Simulation summary

ordered In0.25Ga0.75As (Amm2) / HSE03 / calculated bandgap 0.62 eV; vs expt.: In0.25Ga0.75As (alloy, F-43m): band gap = 1.18 eV (film, strained on GaAs, optical measurement)
ferroelectric PS3Sn, V_Sn^0 (9-fold site), 40-atom cell / PBE / calculated widest gap in the density of states around EF 1.294 eV / calculated E_gap (HOMO-LUMO) 0.723 eV
In2Si2O7 (C2/m), neutral O vacancy (site 2 of 3), 33-atom cell, from the pure elements / SevenNet-l3i5+D3(BJ) (machine-learned potential) / defect formation enthalpy ΔHf 5.44 eV
(11-20)-oriented 2H-Si0.5Ge0.5 surface, 5.9 Å film, hydrogen-capped / LDA / valence band maximum below the vacuum level 5.16 eV
(100)-oriented NTiZr surface (Pmn21), 4.8 Å film / PET-MAD-S 1.6 (machine-learned potential) / surface formation energy 2.54 J m-2
ilmenite CdSnO3 (R-3) / LDA / heat of formation -1.72 eV/atom
ordered Hf0.25Zr0.25Ti0.5Si2 (Cm) / r2SCAN+rVV10 (remark: doubtful: it includes the strain energy of another functional's geometry) / energy relative to the composition-weighted average of HfTiSi4 and ZrTiSi4 in their Amm2 forms 0.305 meV/atom
ordered CdS0.5Se0.5 (P63mc) / PBEsol / mean atomic volume 26.5 A^3/atom